Crystal, Symmetry, Method, Remark, ΔE_mix vs. I-4m2 YMnFeGe2 and I-4m2 YMnCoGe2 [meV/atom]
Y2Mn2FeCoGe4, C222, PBEsol+SOC, doubtful: it includes the strain energy of another functional's geometry, 4.126